Calculated properties

Compound, Symmetry, Case, Functional, Remark, Result, measured
Ba3PtTe2(100) slab, Fddd, -, RPBE, -, adsorption energy of H by RPBE 0.20 eV, -
CsMoTcO7, Pnnm, (101) surface, r²SCAN+U+rVV10, perhaps lowered by a distortion, surface energy 0.38 J/m2, -
ordered Rb2Ba0.5Ca0.5H4(100) slab, Pmna, -, r2SCAN, -, surface energy 0.15 J/m2, -
Al6Ge5, R-3c, interstitial H, "the study of a defect (r²SCAN, against HSE06's band edges)", -, "defect's formation energy in mid-gap, under the growth that favours it 1.38 eV", -
ZnAlON, Pmn2_1, -, HSE06, -, calculated least direct gap 3.60 eV, -
LiInSe2, I4_1/amd, -, r2SCAN, -, net magnetic moment 0.00 μB/atom, -
Hf3Ti2Ta7Au3(010) slab, Cmmm, -, PBEsol, -, work function 4.77 eV, -
Ga7SiCN7, R3m, -, HSE06, -, calculated band gap 2.22 eV, -
KCuO, I4/mmm, -, HSE06, -, formation energy -1.02 eV/atom, -
Ni7In2GaN2(115) slab, Amm2, spin-unpolarized, r2SCAN, -, surface energy 1.31 J/m2, -
Be2GaSi2N5(530) slab, Cc, -, r2SCAN, may be polar, surface energy 2.28 J/m2, -
Ta7Nb12N20(0001) slab, P-6m2, -, PBEsol, -, surface energy 1.40 J/m2, -
X2-Lu2SiO5, C2/c, -, r2SCAN, -, density 7.38 g/cm³; energy above competing phases -12 meV/atom; cohesive energy 7.02 eV/atom, density = 7.4 g/cm³ (Ce-activated scintillator)
Sr3SnO4(O2), P2_1/c, -, r2SCAN, -, net magnetic moment 0.00 μB/atom, -
SrCa3Lu8O16, P-4m2, (110) surface, r2SCAN, -, surface energy 1.20 J/m2, -
Co3Au2HgSn2, Fmmm, -, r2SCAN, -, shear modulus 18 GPa; Young's modulus 49 GPa, -